| crystal | symmetry | system | theory | remark | result |
|---|---|---|---|---|---|
| amorphous In-Ga oxide (In:Ga = 1:2) | - | O atom (bonded to 3 Ga at 1.81 to 1.99 Å), defect-free, quenched sample 6 | HSE06 on r²SCAN geometries | such values missed their lab check; a learned potential made the glass | NQCC C_Q for ¹⁷O 3.28 MHz |
| a single Si adatom on Si(100)-(2×1), with one H on each dimer atom | - | - | DFT (PBEsol) | the same calculation in r2SCAN+rVV10 missed its lab check on barriers; the adatom is metastable, as it's lower once it enters or rearranges the surface; it may sink or react before it hops; it has partly or wholly broken a bond of the surface | surface migration energy by the hopping mechanism, easiest direction 0.833 eV; adatom migration barrier for hopping in the second most favourable direction 0.933 eV |
| 2H-molybdenum disulfide | P6<sub>3</sub>/mmc, hexagonal | S-site vacancy neighboring a substitutional N impurity at the S site, 2H polytype, at the measured lattice, charge 0, Cs but nearly C3v symmetry, local vibrational mode: the 2nd highest of 3 | r2SCAN meta-GGA | - | harmonic ¹⁴N → ¹⁵N isotope shift for the defect N atom -21.4 cm-1 |
| monoclinic hafnium oxide | - | interstitial H neighboring a substitutional W impurity at the Hf site, charge +1, spin 1, about C1 symmetry, nucleus: O with 1 H at 0.98 Å, 1 W at 2.15 Å and 2 Hf at 2.20 to 2.25 Å, 2.15 Å from the atom with the most spin | HSE06 hybrid DFT | - | ¹⁷O principal hyperfine coupling constant (smallest in magnitude) 2.36 MHz; intermediate-magnitude principal value of the ¹⁷O hyperfine tensor 3.49 MHz; ¹⁷O A-tensor eigenvalue of largest magnitude 5.87 MHz; core-polarization contribution to the ¹⁷O isotropic hyperfine coupling constant 0.06 MHz |
| dissociation of adsorbed N<sub>2</sub>H<sub>4</sub> into 2 NH<sub>2</sub>* on Rh(211) precovered with 1.7 EtCp nm⁻² | - | lateral cell area: 1.78 nm² | harmonic transition-state theory on optB88-vdW//rev-vdW-DF2 | the same calculation in rev-vdW-DF2 missed its lab check on clean surfaces' barriers; any barrier to entering the layer is left out | log10 of the unblocked reaction probability per gas-surface encounter at 300 °C (no blocking by the layer) 0.0 |
| bare (110)-oriented RuAl surface | - | ordered monolayer of the sulfonic acid C6H6O3S (R-SO3H → RSO3* + ½ H2, R = phenyl) | optB88-vdW on rev-vdW-DF2 geometries | not checked against measurements; r2SCAN+rVV10's magnetism here may be an artefact; a small difference, which magnifies errors; at one density or more, a ring has leant over, and binds through its carbons | differential reaction energy per molecule from 3.19 to 3.99 molecules/nm² (negative = favorable) -2.7 eV |
| 4H-SiC | P63mc | Al on Si's site next to Mg on Si's site, 4H polytype, charge -1, spin 1, on the hexagonal site of Si and the quasi-cubic site of Si, about Cs symmetry, nucleus: Si with 4 C at 1.85 to 1.89 Å, 3.84 Å from the atom with the most spin, mean of 2 alike | DD-PBE0 on HSE06 geometries | the isotropic part lacks core polarization | isotropic hyperfine constant a(²⁹Si) 12.3 MHz; ²⁹Si dipolar hyperfine coupling T (A∥ = a<sub>iso</sub> + 2T) -0.53 MHz |
| amorphous phase of In-Ga-Zn-O with 3:2:1 cation stoichiometry | - | O atom (bonded to 2 In and 1 Ga; 2.99 Å from the defect) at an O vacancy holding one H (charge -1; as H on metal; the missing O was bonded to 2 In, 1 Ga and 1 Zn; nearest metals Zn at 1.8 Å, Ga at 2.0 Å, In at 2.2 Å, In at 2.6 Å and In at 3.3 Å) | LAK on r²SCAN geometries | such values missed their lab check; a learned potential made the glass; it may ionize in a larger cell; metals trap two of the electrons, and in HSE06 such forms are almost never as stable as charge +1; includes a lasting rearrangement of the glass | NQCC C_Q for ¹⁷O 4.55 MHz |
| a free-standing (001) film of 6 cation layers cut from θ (C2/m) Al2O3 | - | indexed on a 11.8 × 2.9 × 5.6 Å cell, 2×1 cell, with 2 × (O replaced by NH) on each face per 34 Å² cell | r²SCAN+rVV10 | not checked against measurements | ΔE per O → NH substitution vs. the bare slab (NH<sub>3</sub> in, H<sub>2</sub>O out, negative if favorable) 0.658 eV |
| cubic boron arsenide | F-43m, cubic | substitutional Er impurity at the B site | r2SCAN meta-GGA | - | nearest-neighbor Er-As distance (charge state +2) 2.46 Å; distance of the Er atom from the lattice site, charge +2 0.90 Å; nearest-neighbor Er-As distance (charge state +1) 2.49 Å; distance of the Er atom from the lattice site, charge +1 0.87 Å; nearest-neighbor Er-As distance (charge state 0) 2.43 Å; distance of the Er atom from the lattice site, charge 0 1.08 Å |
| anatase titanium dioxide | I4<sub>1</sub>/amd, tetragonal | substitutional Mn impurity at the Ti site, M<sub>tot</sub> = 3 μ_B at q = 0, M<sub>tot</sub> = 4 μ_B at q = -1 | DD-r²SCAN | the host also self-traps holes; such values missed their lab check | photoluminescence linewidth at 0 K for recombination of a valence-band hole with the defect in charge state -1 0.61 eV |
| GeS<sub>2</sub> (amorphous) | - | reaction S-S + H2O → S-OH + H-S of one molecule with one S-S bond, d(S–S) = 2.06 Å for a single typical bond, attacked S: 1 S, 1 Ge, leaving S: 1 S, 1 Ge, 102° to the bond | transition-state theory on r²SCAN+rVV10 | not checked against measurements; a learned potential made the glass; the highest of 2 saddles; no tunnelling or back reaction | decadic logarithm of the kinetic prefactor in s⁻¹ with the zero-point vibrational term at 25 °C 13.7; log10 of the reaction rate constant k in s⁻¹ at 400 °C, starting from the molecular precursor state beside the bond -9.3; log₁₀ of the pseudo-first-order rate constant per bond in s⁻¹, in equilibrium with gas at 1 bar and 400 °C -14.1; decadic logarithm of the kinetic prefactor in s⁻¹ with the zero-point vibrational term at 400 °C 12.8; log10 of the reaction rate constant k in s⁻¹ at 900 °C, starting from the molecular precursor state beside the bond -0.2; log₁₀ of the pseudo-first-order rate constant per bond in s⁻¹, in equilibrium with gas at 1 bar and 900 °C -5.7 |
| hydroxylated α-cristobalite SiO<sub>2</sub>(101) (single silanols, 4.9 OH/nm²) | - | Cu atom (in C5H7CuO2; bonded to 2 O, and to O of the surface) of the adsorbed product of the step O-H* + Cu(acac)2 → O-Cu(acac)* + Hacac, θ = 0.61 nm⁻² | r²SCAN ΔSCF on r²SCAN+rVV10 geometries | not checked against measurements; the product may have lower forms; about the mean of a spin-split line; less sure for a transition metal in a compound | initial-state part of the Cu 2p3/2 shift (relative to Cu bonded to 2 O and 2 C in gaseous Cu(hfac)(vtms)) 1.42 eV |
| HfSiO4 | I41/amd | Si on Hf's site next to Si on Hf's site, charge +3, spin 3/2, about C1 symmetry, nucleus: O with 1 Si at 1.68 Å and 1 Hf at 2.18 Å, 2.82 Å from the atom with the most spin | HSE06 hybrid DFT | - | p-orbital spin population in the atom's PAW sphere 0.665 electrons |
| amorphous phase of In-Ga-Zn-O with 2:1:3 cation stoichiometry | - | metal atom (of those within 4 Å) whose 1s level changes most at interstitial H (charge +1) | LAK on r²SCAN geometries | such values missed their lab check; a learned potential made the glass; most sites include a lasting rearrangement of the glass | magnitude of the ⁶⁷Zn quadrupole coupling constant C_Q, averaged over 13 sites where the metal is Zn 22.7 MHz; 13-site minimum of the magnitude of C_Q = eQV_zz/h for Zn-67 where the atom in question is Zn 11.2 MHz; max abs(C_Q) of ⁶⁷Zn over 13 sites where the atom is Zn 33.7 MHz; SD (1σ) of abs(C_Q) for ⁶⁷Zn over 13 Zn sites 7.2 MHz; mean magnitude of the nuclear quadrupole coupling constant C_Q of ⁶⁷Zn over the 9 sites bonded to 4 O 22.8 MHz; mean magnitude of the nuclear quadrupole coupling constant C_Q of ⁶⁷Zn over the 4 sites bonded to 5 O 22.4 MHz |
| O interstitial close to the Ge(001)/HfO<sub>2</sub> interface | - | 0.5 Å into the Ge from interface 1, the upper (001) face of Ge against HfO2, bonded to 2 Ge at charge +2, bonded to 1 Ge + 1 Hf at charge -2 | r2SCAN meta-GGA | one site in one model; includes a wider rearrangement of the stack; not converged with the cell's size; the same calculation in HSE06 missed its lab check | U_eff (q = +1) -0.19 eV |